Computed values

r2SCAN meta-GGA run on LaPd3 in P63/mmc finished: magnetic moment = 0.00 μ_B/atom
r²SCAN+U run on Ni3VO5 in P63/mmc (remark: the magnetic order is undecided) finished: magnetic moment = 0.00 μ_B/atom
r2SCAN meta-GGA run on Sn₂WV in I4mm, tetragonal (remark: the magnetic order is undecided) finished: magnetic moment = 0.00 μ_B/atom
r2SCAN meta-GGA run on Au₅NiCaAs₃ in Pca2₁, orthorhombic finished: magnetic moment = 0.00 μ_B/atom
r²SCAN+rVV10 run on V₅La₂Sb₃ in Cmcm, orthorhombic (remark: the magnetic order is undecided) finished: magnetic moment = 0.00 μ_B/atom
r2SCAN meta-GGA run on calcium metatantalate in Pmc2₁, orthorhombic finished: magnetic moment = 0.00 μ_B/atom
r2SCAN meta-GGA run on low-temperature Sn₂Co₃ (remark: the magnetic order is undecided) finished: magnetic moment = 0.84 μ_B/atom
r2SCAN meta-GGA run on AlY₂Ge₂ in Immm, orthorhombic finished: magnetic moment = 0.00 μ_B/atom
r²SCAN+rVV10 run on Ru₂P₂S in Pbcn, orthorhombic finished: magnetic moment = 0.00 μ_B/atom
r2SCAN meta-GGA run on SrNi2C2 in Pm finished: magnetic moment = 0.00 μ_B/atom
r2SCAN meta-GGA run on ZrAl₂N₃ in Immm, orthorhombic finished: magnetic moment = 0.00 μ_B/atom
r²SCAN+rVV10 run on Bi3SbTe6 in C2/m finished: magnetic moment = 0.00 μ_B/atom
r2SCAN meta-GGA run on V6SnSb in Pm-3 finished: magnetic moment = 0.00 μ_B/atom
r2SCAN meta-GGA run on Mn₃SiO₈ in C2/m, monoclinic finished: magnetic moment = 0.00 μ_B/atom
r2SCAN meta-GGA run on Sc₃LuO₆ in I2₁2₁2₁, orthorhombic finished: magnetic moment = 0.00 μ_B/atom
r²SCAN+rVV10 run on Bi₂CdMg₂ in P2₁/m, monoclinic finished: magnetic moment = 0.00 μ_B/atom